Computed values

| crystal | space group | case | theory | remark | result | expt. |
|---|---|---|---|---|---|---|
| Si₄CSn₃ | #6 | uniaxial strain ε = +0.8% along [100] | MACE-MPA-0 (machine-learned potential) | - | average volume per atom 22.4 A^3/atom | - |
| In₆AlSb₇ | #146 | -3.6% (0001) biaxial strain | PET-OMat-S (machine-learned potential) | - | average volume per atom 33.7 A^3/atom | - |
| ScBN₂ | #156 | - | PET-OMAD-S (machine-learned potential) | doubtful: the cell is unstable against strain in DFT | c11 -777.4 GPa; c12 1078 GPa; c13 147.1 GPa; c33 365.3 GPa; c44 -419.2 GPa | - |
| Pb₂TiSnO₆ | #25 | - | r²SCAN | - | electron effective mass m* 0.60 m0 | - |
| Ba₃ZrTi₂O₉ | #99 | uniaxial strain ε = +0.5% along [001] | GGA-PBEsol | - | average volume per atom 13.4 A^3/atom | - |
| HfRuV₂S₈ | #10 | - | MACE-MPA-0 (machine-learned potential) | - | ΔEf -0.78 eV atom⁻¹ | - |
| Ba₂InCrO₅ | #46 | - | PBE+U | - | ΔEf -2.48 eV atom⁻¹ | - |
| brannerite-type ZnV₂O₆ | - | - | GGA-PBEsol | - | avg. NN distance at the Zn site (2 neighbors) 1.960 Å | - |
| NbWMo₂S₈ | #156 | +1% (0001) biaxial strain | PBE+D3(BJ) | - | average volume per atom 17.9 A^3/atom | - |
| InGa₂P₃ | #156 | - | HSE06@PBE | - | computed VBM–CBM gap 1.54 eV | - |
| h-BN | - | uniaxial strain ε = +1% along [0001] | GW (G0W0 from PBE) | - | computed VBM–CBM gap 5.17 eV | unstrained BN (hexagonal, P63/mmc): band gap = 6.4 eV (approximate) |
| Ca₃Ag₃SbPAs | #174 | +1% (0001) biaxial strain | rSCAN | - | strain energy per atom 1.587 meV/atom; average in-plane normal stress (+ tensile, − compressive) 1.100 GPa | - |